We ran TASK on r2SCAN geometries on InAlP2 (P-4m2) with C on 1.56% of the P sites (3.4×10²⁰ cm⁻³) (ordered alloy, periodic array of neutral dopants, at the undoped r2SCAN lattice, no spin-orbit coupling) (remark: the same calculation in HSE06 missed its lab check) and found that its optical mass m<sub>opt</sub> of the pristine host in the rigid-band approximation (RBA) at equivalent hole doping is 0.580 mₑ and its unscreened ħω_p (undoped host, rigid bands, same hole concentration) is 0.899 eV.

We ran rev-vdW-DF2 on CH<sub>3</sub>CH(CH<sub>3</sub>)OH* → CH<sub>3</sub>C(CH<sub>3</sub>)OH* + H* on Ru(0001) precovered with 9.8 O/nm² (1.02 nm² cell) (remark: the barrier may be too high, as the path starts above the reactants' lowest state; the barrier may be too low, as DFT didn't follow the whole path) and found that its length of the breaking C-H bond in the transition state is 1.72 angstrom, its TS imaginary mode frequency with a frozen slab (absolute value) is 575 cm^-1, its Bader charge on the adsorbate in the transition state (net) is 0.30 e and its ZPE correction to E<sub>a</sub>,fwd is -0.21 eV.

When yttrium at the aluminum position next to magnesium at the aluminum position in alpha-alumina (space group R-3c, #167) (charge +1, spin 1, about C1 symmetry, nucleus: Al with 6 O at 1.80 to 2.13 Å, 2.13 Å from the atom with the most spin) is calculated with PBEsol on HSE06 geometries, the ²⁷Al nuclear quadrupole coupling constant (NQCC) is 6.23 MHz and the N↑ − N↓ in the atom's Voronoi cell is -0.009 electrons.

We ran DFT (r2SCAN) on F-43m GaP containing 3.9×10²⁰ cm⁻³ of Be_Ga defects (1.56% of Ga sites) (periodic array of neutral dopants, at the undoped r2SCAN lattice, no spin-orbit coupling) (remark: not checked against measurements) and found that its Fermi energy measured down from the top of the valence band in the dopant-free host with as many holes and a uniform neutralizing background is 0.137 eV.

When randomly located fluorine interstitial defects (F_i) in tetragonal copper dialuminide (space group I4/mcm, #140) (2.9 per 100 lattice sites, atoms at rest, averaged over directions) is calculated with LDA + Kubo-Greenwood on PBEsol geometries (remark: not checked against measurements; over 15% unsure, as the sampled cells differ), the electrical resistivity in the T → 0 limit is 11.1 μΩ cm and the residual resistivity per unit defect concentration is 3.9 μΩ cm per % of sites.

When gaseous SbPhCl2 (name: dichloro(phenyl)antimony) is calculated with G0W0@ωB97X-D3(BJ)//ωB97X-D3(BJ) (remark: not checked against measurements), the binding energy of occupied level 2 counted down from the HOMO, degenerate levels counted once is 9.7 eV, the binding energy of occupied level 3 counted down from the HOMO, degenerate levels counted once is 11.3 eV, the binding energy of occupied level 4 counted down from the HOMO, degenerate levels counted once is 11.6 eV, the binding energy of occupied level 5 counted down from the HOMO, degenerate levels counted once is 12.2 eV, the binding energy of occupied level 6 counted down from the HOMO, degenerate levels counted once is 12.6 eV and the binding energy of occupied level 7 counted down from the HOMO, degenerate levels counted once is 12.6 eV.

When the reaction Si<sub>3</sub>H<sub>8</sub>* → SiH<sub>3</sub>SiHSiH<sub>3</sub>* + H* on Si-terminated CoSi<sub>2</sub>(111) precovered with 3.6 CO per nm² (1.12 nm² cell) is calculated with optB88-vdW//rev-vdW-DF2 (remark: not checked against measurements; an adsorbed state may be short-lived), the reaction energy for separately adsorbed reactants and products is -0.51 eV.

We ran r2SCAN+rVV10 on polar o-Hf<sub>0.5</sub>Zr<sub>0.5</sub>O<sub>2</sub> with 3.12% of the cations replaced by Sr and 1.56% of the O sites left vacant as compensation (clamped to the polar phase's (111) plane at 0% biaxial strain, in its own lowest orientation, one quasi-random Zr16Hf15SrO63 cell) and found that its average Bader charge per Sr atom is 1.59 e, its average Bader charge per Hf atom is 2.73 e, its average Bader charge per Zr atom is 2.69 e and its average Bader charge per O atom is -1.36 e.

We ran RPBE//rev-vdW-DF2 on the reaction Zn(C2H5)F* → ZnF* + C2H5* on Pt(111) (remark: this method puts whole depositions too far uphill) and found that its reaction energy for separately adsorbed reactants and products is -1.15 eV.

We ran HSE06 on r2SCAN+rVV10 geometries on polar o-HfO<sub>2</sub> with 12.5% of the cations replaced by Ce ((111) film at -2% biaxial strain, one quasi-random Hf28Ce4O64 cell, uniform polarization reversal with oxygen crossing the cation planes, through Pbcm) (remark: not checked against measurements) and found that its ferroelectric switching barrier is 176.3 meV per formula unit.

When manganese at the silicon position in 3C-silicon carbide (3C polytype, charge 0, spin 3/2, about Cs symmetry, nucleus: Si with 4 C at 1.88 to 1.89 Å, 3.08 Å from the atom with the most spin, mean of 2 alike) is calculated with DD-PBE0 on HSE06 geometries (remark: the isotropic part lacks core polarization), the isotropic ²⁹Si hyperfine parameter A<sub>iso</sub> is -9.29 MHz and the b(²⁹Si) (A∥ = a + 2b) is -0.75 MHz.

We ran DD-r2SCAN on Ga on In's site in bixbyite In2O3 (space group Ia-3) (in its lowest form at each charge) (remark: the supercell may bias an open shell's anisotropy; not checked against measurements) and found that its minimum dE_f/dε over defect orientations for biaxial tensile strain in the (001) plane, q = +1, E<sub>F</sub> at the VBM is 35 meV/%, its max. slope of formation energy vs. (001) biaxial tensile strain across orientational variants of the defect, q = +1, E<sub>F</sub> = VBM is 108 meV/%, its lowest slope of formation energy vs. tensile strain among defect orientations, uniaxial stress along [110], charge +1, Fermi level at the valence band maximum is 10 meV/% and its max. dE_f/dε over orientations (uniaxial stress ∥ [110], tensile ε > 0, q = +1, E<sub>F</sub> = E<sub>VBM</sub>) is 38 meV/%.

We ran hybrid DFT (HSE06) on iron at the gallium position next to arsenic at the nitrogen position in wurtzite gallium nitride (charge +1, spin 2, about C3v symmetry, nucleus: N with 4 Ga at 1.97 to 2.00 Å, 2.66 Å from the atom with the most spin) (remark: may be spin-contaminated) and found that its isotropic hyperfine parameter A<sub>iso</sub> of ¹⁴N is 1.03 MHz, its ¹⁴N dipolar HFCC A<sub>dip</sub> (A∥ = A<sub>iso</sub> + 2A_dip) is 0.44 MHz, its ¹⁴N nuclear quadrupole coupling constant is 0.29 MHz, its EFG asymmetry parameter η is 0.00, its N↑ − N↓ in the atom's Voronoi cell is 0.021 electrons and its N<sub>s</sub>↑ − N<sub>s</sub>↓ in the atom's PAW sphere is 0.002 electrons.

We ran LAK on r2SCAN geometries on AlAs (F-43m) with Si on 3.12% of the As sites (6.8×10²⁰ cm⁻³) (periodic array of neutral dopants, at the undoped r2SCAN lattice, no spin-orbit coupling) (remark: the same calculation in HSE06 missed its lab check; the mass is rough, as the band is strongly mixed) and found that its hole optical mass is 0.574 mₑ and its bare plasma energy is 1.28 eV.

We ran HSE06-D3(BJ)//r2SCAN+rVV10 with a ωB97M-V cluster correction on the reaction N-H* + InCp → N-In* + CpH (first ligand exchange) on NH<sub>2</sub>/NH-terminated β-Si<sub>3</sub>N<sub>4</sub>(0001) (6.0 and 6.0 nm⁻², respectively) (1.50 nm² cell) (remark: r2SCAN+rVV10 missed its lab check on barriers) and found that its activation energy from the adsorbed state is 1.32 eV, its relative energy of the TS (separated reactants = 0) is 0.82 eV, its reverse activation energy relative to the adsorbed products is 0.51 eV and its overall activation energy (maximum energy increase from any state to any later state, including desorption) is 1.32 eV.

When the reaction AlH(CH3)Cl* → Al(CH3)Cl* + H* on Al-terminated Ni2Al3(10-11) is calculated with r2SCAN+rVV10//rev-vdW-DF2 (remark: this method puts whole depositions too far uphill), the reaction energy for separately adsorbed reactants and products is 0.28 eV.

When As on O's site in wurtzite BeO (space group P63mc) (neutral, 1 unpaired electron, averaged over directions) is calculated with PBEsol (partly with r2SCAN force constants) + T-matrix and Boltzmann transport (remark: the same calculation in r2SCAN missed its lab check; leaves out scattering by the defect's spin or reorientation; from a small supercell, whose images affect the defect strongly; rough, as an atom is too loosely held to be harmonic), the defect concentration for a 10% reduction in lattice thermal conductivity at 300 K is 2.7e+18 per cm³ and the defect concentration for a 50% reduction in lattice thermal conductivity at 300 K is 3.4e+19 per cm³.

We ran HSE06 on r2SCAN+rVV10 geometries on rock salt-type GaN:Cr (8.33% of cations) (stress-free, one quasi-random Ga44Cr4N48 cell) (remark: this method missed its lab check; an electronic state is unsure) and found that its calculated bandgap energy (counting any defect levels) is 2.15 eV.

When rock salt AlN with Sr on 8.33% of the cation sites and Sn on 8.33% of the cation sites (stress-free, one quasi-random Al40Sr4Sn4N48 cell) is calculated with HSE06 on r2SCAN+rVV10 geometries (remark: the same calculation in r2SCAN+rVV10 missed its lab check), the energy relative to the wurtzite-type (B4) structure is 439.4 meV per formula unit.

We ran PBEsol on HSE06 geometries on Hf on Si's site next to interstitial Cu in α-quartz SiO2 (space group P3221) (charge +2, spin 1/2, about C1 symmetry, nucleus: O with 2 Si at 1.65 to 1.66 Å and 1 Cu at 2.24 Å, 2.24 Å from the atom with the most spin) (remark: the sign means little, as η is near 1) and found that its ¹⁷O quadrupole coupling constant is -4.22 MHz.

When a free-standing (111) film of 2 cation layers cut from polar orthorhombic (Pca21) HfO2 (polar axis c, with 4 × (O replaced by 2 F) on each face per 45 Å² cell) is calculated with one-shot HSE06 on r2SCAN+rVV10 orbitals and geometries (remark: not checked against measurements; it may have no barrier to the lower form; only metastable), the change in ionization potential relative to the bare film (from the bulk VBM, averaged over both surfaces) is 2.70 eV.

We ran r2SCAN+rVV10 with PBEsol's Born charges and ε∞ on perovskite SrZrO3 with 1 In for Zr and 1 F for O in 8 formula units (lowest arrangement found, stress-free, space group P1, pseudocubic axes a ≤ b ≤ c, single domain at 0 K and fixed strain) (remark: not checked against measurements) and found that its relative permittivity ε<sub>r</sub> in the c direction from the D–E chord between ±1 MV/cm is 32.5, its induced polarization at 1 MV/cm in the stiffer direction along the c axis is 2.79 μC/cm2, its stored energy density at 1 MV/cm along c (stiffer field polarity) is 1.38 J/cm³, its P<sub>ind</sub> (1 MV/cm, c axis, softer polarity) is 2.79 μC/cm2 and its capacitive energy density at a c-axis field of 1 MV/cm (dielectrically softer polarity) is 1.40 J/cm³.

We ran LAK on r2SCAN geometries on an O atom (bonded to 2 Ga and 1 Zn; 3.14 Å from the defect) at an O vacancy (charge 0; the missing O was bonded to 1 In and 2 Zn; nearest metals Zn at 1.6 Å, Zn at 1.6 Å, In at 2.1 Å, Zn at 2.8 Å and In at 3.0 Å) in In-Ga-Zn oxide (amorphous, 1:1:2 metal atomic ratio) (remark: such values missed their lab check; a learned potential made the glass) and found that its ¹⁷O C_Q is 5.61 MHz.

We ran PBEsol ΔSCF on r2SCAN+rVV10 geometries on an In atom (bonded to Si of the surface) of reacted InCl3 (split into In (on Si) and 3 × Cl (on Ti)) on clean C54 TiSi<sub>2</sub>(001) surface (coverage 0.64 per nm²) (remark: not checked against measurements; the thin slab distorts; the surface is metastable, as it has a lower form; other products may be lower) and found that its work-function-corrected In 3d5/2 binding energy shift vs. In with 3 bonded Cl neighbours in InCl<sub>3</sub> vapour (Φ of the adsorbate-free surface added) is -4.78 eV.